Within GGA-PBEsol, the (10-10) surface of Mg2FeGa3 (P63/mmc) (4.5 Å film) is found to have a near-Fermi-level density of states (DOS, window half-width ≈ 0.2 eV) of 0.637 states/eV per atom and a maximum site-projected spin moment of 1.954 μ_B.